Relaxed structures from a DFT study of interstitial O near the interface of amorphous Al2O3 on amorphous InGaZnO4

They can include metastable forms and reference structures, such as a clean host or a free molecule. Learned potentials proposed many of the starting structures, and made any amorphous part.

A periodic cell (Al52Ga20In20O159Zn20, charge +1, net moment 1 μB), relaxed in r2SCAN:
271
Lattice="11 0 0 0 11 0 0 0 25.6374" pbc="T T T"
Ga 8.271 3.735 0.004
O 7.566 9.314 0.228
O 0.339 9.934 0.204
O 5.688 7.05 0.539
In 2.462 3.931 0.565
Zn 3.488 0.572 0.694
Zn 6.659 10.843 0.837
In 3.609 7.458 1.046
In 9.451 9.11 1.045
Ga 5.664 5.196 1.066
O 8.975 5.235 1.088
O 1.453 7.734 1.13
O 5.848 3.16 1.16
O 3.818 5.312 1.343
In 0.011 6.178 1.268
Zn 10.949 2.921 1.54
O 0.173 1.013 1.631
O 9.017 3.062 1.603
O 3.365 9.825 1.581
O 2.956 2.175 1.708
Zn 1.491 9.642 1.811
O 0.874 4.44 2.241
O 5.72 0.248 2.447
O 9.628 7.497 2.528
O 8.744 10.553 2.454
Ga 5.85 2.095 2.59
O 6.385 5.523 2.843
Zn 8.404 5.811 2.993
Ga 10.326 0.274 3.07
O 4.31 7.683 3.056
O 0.381 9.718 3.448
Ga 2.846 2.015 3.511
In 4.228 9.857 3.519
Zn 8.896 2.885 3.585
O 1.034 6.701 3.65
O 7.27 1.986 3.728
O 4.627 2.648 3.897
Zn 4.982 4.674 3.98
Ga 1.32 4.86 4.012
Ga 10.718 7.964 3.965
O 2.863 0.336 4.189
Zn 2.868 7.097 4.227
In 7.352 10.877 4.168
O 9.359 4.583 4.261
In 6.01 7.299 4.315
O 10.128 1.462 4.451
O 1.656 3.01 4.452
O 5.989 9.359 4.502
O 3.199 5.184 4.564
O 7.91 6.878 5.006
Zn 1.554 10.154 5.041
O 2.923 8.799 5.106
O 6.186 4.19 5.51
O 8.771 10.061 5.482
Ga 5.638 2.419 5.57
Zn 0.123 2.969 5.718
O 10.643 8.126 5.754
O 6.541 0.897 5.922
O 0.837 4.944 5.914
In 8.283 4.969 5.989
O 5.026 6.811 6.135
In 2.762 4.075 6.418
In 9.75 0.571 6.476
O 4.071 2.329 6.605
In 8.655 8.237 6.606
O 0.808 10.763 6.729
Zn 0.274 6.563 6.77
In 3.853 8.3 6.932
O 9.63 2.661 6.95
Zn 2.668 0.939 7.132
O 1.442 2.561 7.234
O 4.099 10.404 7.302
Zn 5.637 5.418 7.403
O 9.391 6.306 7.394
O 1.723 7.711 7.614
In 6.321 10.824 7.663
O 7.393 4.452 7.807
O 7.016 8.815 7.793
Ga 0.796 9.322 7.92
O 3.993 4.517 8.037
O 8.411 0.423 8.122
In 8.057 2.56 8.498
O 6.046 1.885 8.62
Ga 4.378 2.722 8.576
O 10.09 9.047 8.609
In 0.243 3.071 8.883
Zn 8.508 5.527 9.04
O 4.172 8.336 9.041
O 3.297 1.179 9.133
Ga 3.848 10.231 9.217
O 5.92 6.128 9.283
O 1.928 9.782 9.365
O 10.929 1.109 9.524
O 9.407 3.804 9.625
Zn 2.254 7.617 9.583
In 6.289 8.164 9.666
O 5.675 10.403 9.789
O 1.744 3.911 10.011
In 9.332 10.918 9.968
Ga 9.986 7.901 10.134
Zn 1.618 0.523 10.161
O 8.315 7.079 10.225
O 4.558 3.421 10.389
Ga 4.702 5.289 10.363
O 0.492 6.927 10.361
Zn 6.087 1.27 10.543
O 8.041 1.494 10.567
O 3.208 6.422 10.766
Ga 2.906 3.001 11.211
O 9.777 9.379 11.289
In 1.264 5.358 11.59
O 2.176 1.411 11.728
In 9.156 2.825 11.718
O 3.385 9.377 11.823
O 5.901 8.502 11.937
O 5.449 5.942 12.024
Zn 7.534 6.28 11.97
Ga 4.234 7.525 11.975
O 10.942 3.707 12.14
O 5.214 1.236 12.232
O 8.133 4.535 12.387
Zn 4.998 10.341 12.398
O 2.869 4.247 12.53
O 10.138 1.119 12.784
Ga 0.959 1.29 13.092
Ga 9.813 8.93 13.086
O 8.313 7.751 13.19
Ga 2.29 9.13 13.319
Zn 4.368 4.912 13.446
O 0.563 8.258 13.396
O 3.266 7.356 13.5
Ga 5.938 2.048 13.679
O 0.637 5.578 13.658
Ga 6.708 8.447 13.75
O 7.799 2.194 13.761
Al 0.005 3.982 13.891
O 1.516 10.756 13.927
O 5.888 3.848 14.005
O 6.264 10.203 14.04
Al 7.763 4.071 14.051
O 1.012 2.616 14.34
Al 0.678 6.971 14.64
O 9.504 9.931 14.571
In 9.308 1.058 14.793
O 9.483 3.851 14.822
O 7.478 5.589 15.02
O 3.125 9.245 15.087
O 5.757 7.626 15.199
O 4.155 5.709 15.343
Al 3.672 7.524 15.314
O 5.331 1.459 15.366
O 10.228 7.227 15.586
Al 6.193 10.937 15.648
O 2.001 6.777 15.743
Al 1.956 10.435 15.667
O 3.084 3.41 15.844
Al 5.852 5.698 15.831
Al 8.668 6.479 16.033
Al 9.848 8.967 16.032
Al 1.409 2.532 16.105
Al 2.501 5.064 16.108
O 7.836 0.281 16.216
O 2.252 1.004 16.303
O 8.213 8.239 16.336
O 10.545 1.875 16.424
Al 4.606 2.758 16.418
O 0.711 4.267 16.386
O 0.472 9.661 16.381
Al 9.855 3.576 16.669
O 5.763 4.101 16.775
O 5.544 9.768 16.778
Al 6.536 8.241 16.905
O 8.088 2.77 17.188
O 8.93 5.128 17.173
O 3.997 7.692 17.264
O 6.665 6.414 17.353
Al 7.317 4.281 17.596
O 2.731 10.152 17.688
Al 7.913 1.128 17.767
Al 4.216 9.332 17.843
O 4.296 1.909 17.923
O 2.613 5.237 17.874
O 1.541 2.535 18.103
Al 0.987 9.566 18.097
Al 2.634 1.03 18.153
Al 2.784 6.907 18.311
O 10.273 3.474 18.535
Al 1.14 4.322 18.473
O 1.387 7.924 18.547
O 10.202 9.069 18.58
O 6.5 0.515 18.661
Al 10.896 1.786 18.698
O 6.807 8.536 18.684
O 9.334 0.796 18.756
O 0.869 0.189 18.856
O 0.099 5.723 18.875
Al 7.239 6.825 19.098
O 7.496 4.675 19.308
Al 9.464 5.013 19.263
Al 10.708 7.409 19.267
O 8.954 6.803 19.355
Al 5.105 1.455 19.455
O 4.603 9.341 19.621
Al 9.503 10.287 19.659
Al 6.417 9.962 19.792
O 3.381 0.807 19.893
O 3.524 6.797 19.915
O 1.859 4.268 20.255
O 6.014 6.398 20.296
O 5.98 2.768 20.403
O 0.439 1.898 20.494
O 8.022 10.171 20.529
Al 0.976 0.188 20.742
Al 6.168 4.621 20.663
Al 4.904 7.745 20.744
O 2.032 9.726 20.816
O 5.614 0.32 20.931
Al 2.977 5.472 20.923
O 9.746 4.698 21.036
O 0.13 7.437 20.99
Al 3.741 10.355 20.986
O 10.447 10.356 21.106
Al 1.353 3.029 21.411
O 4.42 4.548 21.394
O 6.251 8.757 21.459
Al 6.538 1.671 21.734
Al 1.675 8.149 21.735
Al 0.164 5.751 21.82
O 3.668 8.39 21.955
O 1.957 6.319 22.082
Al 7.658 9.532 22.122
O 8.23 2.164 22.204
O 7.167 4.727 22.22
Al 8.775 3.92 22.289
O 2.761 2.41 22.367
O 1.04 0.41 22.566
O 0.618 4.029 22.611
Al 4.187 3.376 22.685
O 3.888 10.921 22.802
Al 10.659 10.177 22.87
O 9.1 9.002 23.001
O 7.102 0.022 23.123
O 5.588 2.347 23.121
Al 2.502 0.897 23.303
O 10.228 6.024 23.286
O 5.146 6.545 23.33
O 0.796 8.801 23.277
Al 6.579 5.676 23.604
Al 4.166 7.925 23.567
Al 8.429 1.232 23.746
Al 5.373 10.773 23.747
Al 9.391 7.419 23.804
O 9.27 3.765 24.044
O 9.95 0.417 24.144
Al 0.032 4.198 24.233
O 3.979 4.343 24.155
O 7.677 7.006 24.158
O 5.413 9.077 24.242
O 2.879 8.011 24.74
O 3.935 3.015 24.898
O 2.124 0.662 24.972
Al 5.772 2.527 25.029
O 6.611 4.535 25.021
Al 1.09 8.373 25.009
O 7.556 1.971 25.099
Al 6.596 8.065 25.107
O 0.424 2.679 25.249
O 5.258 0.708 25.277
O 1.014 5.206 25.309
O 10.275 7.679 25.332
Al 0.379 0.807 25.414

A periodic cell (Al52Ga20In20O159Zn20, charge +1, net moment 1 μB), relaxed in r2SCAN:
271
Lattice="11 0 0 0 11 0 0 0 25.6374" pbc="T T T"
O 7.526 9.465 0.219
O 0.268 9.911 0.239
Ga 8.262 3.755 0.318
In 2.549 3.938 0.462
Zn 6.891 0.254 0.633
O 5.641 7.136 0.591
Zn 3.537 0.536 0.678
In 9.381 9.088 1.04
O 5.785 3.223 1.129
Ga 5.648 5.269 1.062
O 8.936 5.331 1.096
In 3.539 7.497 1.093
O 1.361 7.718 1.143
In 10.919 6.141 1.193
O 3.794 5.368 1.315
O 3.059 2.202 1.627
O 9.059 2.656 1.589
Zn 10.964 2.89 1.643
O 3.323 9.797 1.575
O 0.393 0.969 1.74
Zn 1.447 9.639 1.851
O 0.9 4.466 2.188
O 5.779 0.288 2.303
Ga 5.759 2.118 2.539
O 9.623 7.547 2.53
O 8.782 10.593 2.451
O 6.361 5.55 2.844
Zn 8.412 5.811 2.954
Ga 10.352 0.295 3.084
O 4.277 7.694 3.087
Ga 2.818 2.026 3.426
Zn 8.827 2.873 3.497
O 0.386 9.729 3.504
In 4.255 9.88 3.469
O 1.03 6.717 3.709
O 7.13 2.079 3.783
O 4.573 2.681 3.875
Zn 4.966 4.692 3.966
Ga 1.32 4.873 3.975
Ga 10.712 7.984 3.972
O 2.882 0.355 4.132
In 7.36 10.92 4.106
O 9.328 4.545 4.249
Zn 2.849 7.124 4.278
In 6.007 7.319 4.29
O 1.619 3.007 4.37
O 6.01 9.389 4.437
O 10.082 1.469 4.473
O 3.189 5.195 4.567
O 7.907 6.89 4.984
Zn 1.59 10.195 5.043
O 2.946 8.837 5.133
Ga 5.704 2.42 5.481
O 6.16 4.229 5.515
O 8.742 10.056 5.463
Zn 0.111 2.958 5.666
O 10.633 8.129 5.775
O 6.594 0.9 5.929
O 0.836 4.913 5.906
In 8.256 4.985 5.956
O 5.053 6.835 6.135
In 2.785 4.053 6.383
In 9.748 0.543 6.461
O 4.139 2.331 6.584
In 8.637 8.232 6.573
Zn 0.271 6.543 6.736
O 0.809 10.754 6.737
In 3.861 8.301 6.938
O 9.717 2.622 7.023
Zn 2.728 0.946 7.107
O 1.488 2.53 7.182
O 4.134 10.413 7.306
Zn 5.638 5.399 7.374
O 9.379 6.308 7.381
O 1.724 7.693 7.629
In 6.349 10.827 7.656
O 7.408 4.429 7.791
O 7.028 8.817 7.803
Ga 0.807 9.308 7.913
O 3.993 4.516 8.029
O 8.435 0.408 8.137
In 8.084 2.549 8.496
Ga 4.42 2.723 8.541
O 6.077 1.867 8.64
O 10.119 9.06 8.661
In 0.254 3.058 8.807
Zn 8.512 5.525 9.016
O 4.178 8.337 9.047
O 3.32 1.192 9.136
Ga 3.867 10.243 9.207
O 5.935 6.118 9.281
O 1.952 9.79 9.362
O 10.935 1.155 9.62
O 9.427 3.811 9.623
Zn 2.269 7.624 9.595
In 6.289 8.156 9.659
O 5.679 10.389 9.826
O 1.713 3.901 10.011
In 9.366 10.899 9.974
Zn 1.636 0.529 10.154
O 8.331 7.064 10.237
Ga 10.002 7.894 10.157
O 4.575 3.418 10.37
Ga 4.713 5.284 10.355
O 0.524 6.954 10.434
Zn 6.121 1.269 10.549
O 8.077 1.482 10.592
O 3.223 6.42 10.786
Ga 2.911 2.99 11.156
O 9.796 9.362 11.333
In 1.308 5.371 11.623
O 2.205 1.405 11.738
In 9.221 2.856 11.664
O 3.398 9.33 11.882
O 5.452 5.916 12.041
Zn 7.542 6.248 11.951
Ga 4.235 7.494 12.026
O 5.91 8.468 11.963
O 5.256 1.213 12.245
O 10.927 3.833 12.187
O 8.117 4.498 12.39
Zn 5.036 10.316 12.365
O 2.89 4.21 12.509
O 10.183 1.18 12.804
Ga 1.007 1.3 13.112
Ga 9.839 8.864 13.11
O 8.335 7.692 13.223
Zn 4.373 4.868 13.439
Ga 2.291 9.11 13.357
O 0.588 8.218 13.503
O 3.263 7.309 13.568
Ga 5.967 2.03 13.689
O 7.817 2.194 13.832
O 0.822 5.553 13.818
Ga 6.731 8.417 13.751
Al 0.042 4.012 13.927
O 5.888 3.832 14.05
O 6.3 10.171 14.049
O 1.529 10.754 13.95
Al 7.783 4.054 14.06
O 1.038 2.634 14.365
O 9.503 9.901 14.566
In 9.333 1.023 14.772
Al 0.75 6.956 14.784
O 9.517 3.9 14.857
O 7.49 5.566 15.039
O 3.099 9.21 15.131
O 5.75 7.591 15.201
O 5.357 1.422 15.372
O 4.145 5.684 15.394
Al 3.723 7.516 15.353
O 10.252 7.218 15.659
Al 1.956 10.434 15.691
Al 6.234 10.906 15.65
Al 5.86 5.669 15.821
O 3.114 3.379 15.889
Al 8.675 6.469 16.044
O 2.04 6.764 15.999
Al 9.828 8.967 16.049
Al 1.414 2.527 16.126
O 7.875 0.261 16.224
Al 2.568 5.014 16.188
O 2.257 1.005 16.322
O 8.196 8.221 16.341
O 10.546 1.883 16.415
Al 4.647 2.719 16.406
O 0.447 9.687 16.394
O 0.8 4.29 16.477
Al 9.785 3.532 16.672
O 5.753 4.087 16.789
O 5.549 9.749 16.77
Al 6.516 8.206 16.924
O 8.067 2.771 17.205
O 8.919 5.122 17.201
O 4.039 7.702 17.285
O 6.655 6.384 17.363
Al 7.288 4.292 17.612
O 2.725 10.159 17.701
Al 7.911 1.113 17.774
O 4.327 1.93 17.933
Al 4.222 9.352 17.856
O 1.533 2.53 18.128
O 2.721 5.157 18.096
Al 0.949 9.61 18.105
Al 2.648 1.054 18.164
Al 2.697 6.975 18.198
Al 1.005 4.292 18.426
O 10.262 3.469 18.507
O 6.497 0.477 18.629
O 1.344 7.978 18.552
O 10.171 9.087 18.606
Al 10.883 1.777 18.727
O 6.758 8.502 18.701
O 9.325 0.796 18.776
O 0.065 5.765 18.766
O 0.865 0.201 18.88
Al 7.199 6.799 19.144
Al 9.428 5.046 19.188
O 7.486 4.728 19.307
Al 10.7 7.427 19.274
O 8.937 6.835 19.399
Al 5.174 1.486 19.455
O 4.542 9.345 19.64
Al 9.455 10.288 19.695
Al 6.373 9.93 19.808
O 3.358 0.921 19.88
O 3.416 6.796 19.863
Al 3.229 5.078 20.047
O 1.695 4.296 20.293
O 5.919 6.349 20.298
O 6.132 2.731 20.386
O 0.396 1.906 20.502
O 7.972 10.162 20.55
Al 6.228 4.565 20.721
Al 0.95 0.203 20.764
Al 4.791 7.705 20.764
O 5.559 0.331 20.873
O 9.743 4.651 20.904
O 2.083 9.799 20.862
Al 3.775 10.521 20.93
O 0.288 7.337 20.984
O 10.445 10.322 21.112
O 4.373 4.409 21.228
Al 1.261 3.034 21.468
O 6.168 8.735 21.452
Al 6.581 1.637 21.834
Al 10.981 5.682 21.783
Al 1.68 8.278 21.798
O 3.539 8.149 22.026
Al 7.542 9.587 22.165
O 8.268 2.285 22.27
O 7.208 4.812 22.252
Al 8.864 4.113 22.367
O 2.664 2.489 22.452
O 1.652 6.314 22.501
O 0.976 0.479 22.567
O 0.366 3.974 22.637
O 3.835 10.934 22.74
Al 4.08 3.501 22.811
Al 10.576 10.256 22.911
O 6.909 0.07 23.02
O 5.57 2.506 23.048
O 9.734 5.943 23.041
O 9.033 9.073 23.004
O 2.624 5.67 23.124
Al 2.463 0.897 23.303
O 0.745 8.879 23.282
O 5.09 6.338 23.441
Al 4.107 7.738 23.631
Al 6.643 5.717 23.677
Al 5.282 10.744 23.746
Al 9.267 7.454 23.765
Al 8.694 1.719 23.908
O 9.973 0.521 24.218
O 9.287 3.532 24.21
O 7.577 7.147 24.201
O 5.306 9.031 24.219
Al 0.064 3.928 24.348
O 4.019 3.523 24.612
O 2.803 7.986 24.766
Al 5.661 2.662 24.946
O 2.143 0.548 24.962
Al 1.028 8.387 25.024
O 6.693 4.584 25.072
O 5.145 0.811 25.17
O 7.453 1.941 25.166
O 0.937 5.151 25.228
O 10.255 7.659 25.224
Al 6.532 8.194 25.193
O 0.573 2.573 25.341
Al 0.442 0.741 25.514

A periodic cell (Al52Ga20In20O159Zn20), relaxed in r2SCAN:
271
Lattice="11 0 0 0 11 0 0 0 25.6374" pbc="T T T"
Ga 8.312 3.392 0.204
O 7.581 9.469 0.227
O 0.266 9.899 0.201
O 5.646 7.184 0.413
In 2.601 3.993 0.462
Zn 6.784 0.17 0.64
Zn 3.515 0.595 0.627
O 8.072 5.202 0.601
Ga 5.852 5.324 0.98
In 3.612 7.508 1.046
O 5.983 3.24 1.112
O 1.445 7.768 1.108
In 9.422 9.113 1.069
O 3.935 5.377 1.255
In 0.056 6.211 1.281
O 3.373 9.854 1.541
O 3.089 2.252 1.622
O 9.192 2.609 1.595
Zn 0.101 2.873 1.612
O 9.128 5.304 1.624
O 0.459 0.926 1.708
Zn 1.493 9.745 1.799
O 0.97 4.472 2.215
O 5.83 0.322 2.355
Ga 5.873 2.161 2.547
O 8.833 10.614 2.482
O 9.682 7.657 2.61
O 6.39 5.668 2.873
O 4.312 7.745 3.042
Ga 10.402 0.336 3.084
Zn 8.45 6.011 3.3
Ga 2.891 2.075 3.425
In 4.31 9.918 3.432
Zn 8.895 2.963 3.466
O 0.478 9.789 3.51
O 1.06 6.744 3.651
O 7.232 2.114 3.787
O 4.65 2.729 3.849
Zn 5.024 4.736 3.937
Ga 1.388 4.901 3.989
Ga 10.809 8.074 4.009
O 2.969 0.4 4.117
In 7.418 10.945 4.123
Zn 2.889 7.161 4.23
In 6.003 7.351 4.328
O 1.7 3.035 4.405
O 9.428 4.526 4.398
O 6.057 9.408 4.424
O 10.15 1.504 4.476
O 3.242 5.238 4.552
Zn 1.68 10.275 5.04
O 7.913 6.871 5.061
O 2.978 8.857 5.111
Ga 5.704 2.445 5.501
O 6.191 4.242 5.536
O 8.789 10.077 5.492
Zn 0.081 3.046 5.638
O 10.672 8.135 5.808
O 6.573 0.906 5.907
O 0.889 4.961 5.894
In 8.29 4.925 6.065
O 5.055 6.858 6.152
In 2.797 4.051 6.37
In 9.785 0.595 6.467
O 4.129 2.332 6.574
In 8.688 8.257 6.633
O 0.84 10.774 6.723
Zn 0.287 6.542 6.778
In 3.847 8.316 6.942
O 9.672 2.683 7.007
Zn 2.696 0.969 7.132
O 1.452 2.559 7.17
O 4.122 10.425 7.304
Zn 5.633 5.426 7.396
O 9.406 6.298 7.426
O 1.742 7.702 7.619
In 6.339 10.835 7.644
O 7.036 8.827 7.806
O 7.382 4.44 7.868
Ga 0.804 9.312 7.882
O 3.992 4.515 8.016
O 8.431 0.426 8.114
In 8.071 2.548 8.528
O 6.061 1.872 8.633
Ga 4.407 2.732 8.552
O 10.104 9.046 8.611
In 0.244 3.059 8.822
O 4.172 8.352 9.049
O 3.303 1.198 9.13
Zn 8.527 5.513 9.076
Ga 3.857 10.249 9.21
O 5.903 6.142 9.282
O 1.933 9.787 9.344
O 10.934 1.111 9.52
O 9.426 3.796 9.648
Zn 2.258 7.634 9.593
In 6.284 8.171 9.67
O 5.68 10.404 9.793
O 1.727 3.894 9.992
In 9.347 10.904 9.954
Ga 9.989 7.898 10.137
Zn 1.618 0.517 10.157
O 8.317 7.077 10.237
O 4.556 3.424 10.374
Ga 4.701 5.29 10.367
O 0.495 6.924 10.362
Zn 6.094 1.258 10.553
O 8.053 1.474 10.579
O 3.204 6.421 10.766
Ga 2.899 2.988 11.184
O 9.781 9.374 11.294
In 1.254 5.34 11.578
O 2.176 1.398 11.729
In 9.175 2.81 11.72
O 3.371 9.364 11.841
O 5.89 8.495 11.939
O 5.445 5.933 12.03
Zn 7.528 6.27 11.98
Ga 4.226 7.517 11.984
O 10.959 3.681 12.149
O 5.21 1.231 12.236
O 8.137 4.521 12.382
Zn 4.982 10.335 12.402
O 2.867 4.235 12.509
O 10.147 1.106 12.805
Ga 0.972 1.273 13.109
Ga 9.808 8.924 13.095
O 8.302 7.75 13.19
Ga 2.286 9.113 13.345
O 0.555 8.249 13.407
Zn 4.346 4.907 13.456
O 3.268 7.334 13.513
O 0.614 5.575 13.641
Ga 5.925 2.043 13.689
O 7.788 2.18 13.763
Ga 6.692 8.434 13.755
Al 0.017 3.968 13.899
O 5.881 3.846 14
Al 7.763 4.056 14.045
O 6.245 10.191 14.038
O 1.528 10.745 13.955
O 1.03 2.607 14.348
Al 0.662 6.952 14.645
O 9.505 9.916 14.586
In 9.298 1.046 14.802
O 9.485 3.823 14.815
O 7.475 5.573 15.011
O 3.124 9.219 15.105
O 5.747 7.602 15.201
Al 3.658 7.498 15.339
O 5.311 1.446 15.371
O 4.146 5.691 15.364
O 10.21 7.205 15.589
Al 6.17 10.918 15.649
O 1.988 6.756 15.738
Al 1.964 10.413 15.708
Al 5.848 5.666 15.827
O 3.079 3.41 15.873
Al 8.645 6.468 16.046
Al 9.845 8.945 16.048
Al 1.414 2.528 16.116
O 7.815 0.263 16.202
Al 2.492 5.065 16.154
O 2.248 0.999 16.315
O 8.197 8.229 16.341
O 10.549 1.86 16.432
Al 4.589 2.732 16.445
O 0.71 4.261 16.378
O 0.475 9.619 16.396
Al 9.853 3.564 16.661
O 5.757 4.071 16.774
O 5.52 9.74 16.759
Al 6.513 8.218 16.907
O 8.081 2.742 17.167
O 8.917 5.103 17.161
O 6.664 6.382 17.344
O 3.991 7.656 17.317
Al 7.31 4.247 17.596
O 2.712 10.128 17.664
Al 7.876 1.105 17.758
O 4.27 1.888 17.947
O 2.608 5.233 17.924
Al 4.207 9.317 17.856
O 1.531 2.532 18.115
Al 0.998 9.524 18.121
Al 2.612 1.015 18.172
O 10.259 3.455 18.512
Al 1.127 4.31 18.503
Al 2.84 6.878 18.451
O 6.466 0.502 18.639
O 1.415 7.888 18.607
O 10.204 9.03 18.57
O 9.307 0.755 18.723
Al 10.863 1.762 18.655
O 6.762 8.501 18.677
O 0.846 0.177 18.827
O 0.072 5.708 18.84
Al 7.204 6.806 19.101
Al 9.441 4.986 19.241
O 7.504 4.633 19.301
O 8.925 6.782 19.34
Al 10.69 7.376 19.265
Al 5.077 1.414 19.48
O 4.562 9.413 19.593
Al 9.456 10.244 19.625
Al 6.343 9.912 19.803
O 3.337 0.783 19.916
O 3.529 6.718 20.087
O 1.808 4.259 20.313
O 6.008 6.318 20.307
O 5.939 2.788 20.38
O 0.368 1.878 20.47
O 7.98 10.106 20.482
Al 0.901 0.172 20.714
Al 6.201 4.567 20.689
O 1.911 9.686 20.747
O 5.668 0.345 20.933
Al 3.634 10.256 20.948
O 9.778 4.653 20.976
O 0.074 7.404 20.999
Al 2.924 5.406 21.08
Al 4.945 7.51 21.123
O 10.37 10.348 21.09
Al 1.234 3.009 21.424
O 6.224 8.748 21.468
O 4.361 4.497 21.647
Al 6.603 1.702 21.682
Al 1.607 8.134 21.731
Al 0.063 5.738 21.834
O 3.566 8.498 21.947
Al 7.63 9.567 22.114
O 8.231 2.317 22.193
O 7.174 4.816 22.221
O 1.851 6.296 22.173
O 2.623 2.381 22.386
Al 8.844 4.152 22.417
O 0.971 0.367 22.531
O 0.503 4.002 22.662
O 3.834 10.935 22.729
Al 4.083 3.228 22.829
Al 10.591 10.163 22.861
O 5.055 6.761 22.951
O 9.062 9.005 23.002
O 7.165 0.099 23.064
O 5.539 2.199 23.065
O 9.801 5.907 23.115
Al 2.428 0.829 23.268
O 0.744 8.786 23.267
Al 6.431 5.8 23.505
Al 5.372 0.026 23.624
Al 4.13 8.157 23.569
Al 8.494 1.37 23.695
Al 9.253 7.397 23.793
O 9.948 0.445 24.146
O 7.505 7.142 24.089
O 9.292 3.547 24.171
O 5.404 9.27 24.186
Al 0.055 3.946 24.332
O 3.908 3.308 24.594
O 2.857 8.052 24.731
O 6.208 4.586 24.766
O 2.113 0.525 24.935
Al 5.644 2.732 24.959
Al 1.048 8.381 24.998
O 7.466 1.892 25.085
Al 6.576 8.281 25.094
O 5.181 0.852 25.22
O 0.537 2.557 25.31
O 0.947 5.144 25.274
O 10.226 7.617 25.286
Al 0.402 0.734 25.444
